formula & symmetry & case & theory & remark & result \\
\hline
amorphous InGaZnO4 with 6.9 OH/nm² & - & reaction O-H* + Ru(EtCp)2 → O-Ru(EtCp)* + EtCpH (Ru(EtCp)2 = bis(ethylcyclopentadienyl)ruthenium) at a full inhibitor layer of butanethiol (bound by BuSH + OH* → C4H9S* + H2O; 5.2 per nm²), 1.16 nm² surface unit cell, gas-phase pressure of 10 Pa & transition-state theory on optB88-vdW//r2SCAN+rVV10 & not checked against measurements; from a constrained structure, not a true saddle; one patch of a glass that a learned potential made; the slab has a lower form; with estimated vibrations & decadic logarithm of the rate coefficient in s⁻¹ for reaction out of the adsorbed state at 250 °C -43.1 \\
quartz (silica) & P3221, trigonal & interstitial Au, ground-state structure at each charge state q & r2SCAN & not checked against measurements & defect relaxation volume in charge state +2 at EF = E_VBM 10.5 Å3; trace of the relaxation volume tensor for q = +2, EF at the CBM 40.4 Å3 \\